Simulation summary

* ScInGa₂O₆ (space group R3), R3 site ordering, fraction of unlike pairs = 100%: GGA-PBEsol energy measured from that of the R3 ordering with an unlike-pair fraction of 25% 2.442 meV per atom
* ordered InGa₀.₅Al₀.₅S₃ (space group R3), R3 site ordering, fraction of unlike pairs = 62%: DFT-LDA (remark: doubtful: it includes the strain energy of another functional's geometry) energy measured from that of the R3 ordering with an unlike-pair fraction of 25% 13.27 meV per atom
* ordered In₀.₅Ga₀.₅AlO₃ (space group R3), R3 site ordering, fraction of unlike pairs = 62%: BLYP+D3 (remark: doubtful: it includes the strain energy of another functional's geometry) energy measured from that of the R3 ordering with an unlike-pair fraction of 25% 8.227 meV per atom
* ordered MgGe₀.₅Si₀.₅O₃ (space group R3), R3 site ordering, fraction of unlike pairs = 75%: r²SCAN (remark: doubtful: it includes the strain energy of another functional's geometry) energy measured from that of the R3 ordering with an unlike-pair fraction of 25% 74.69 meV per atom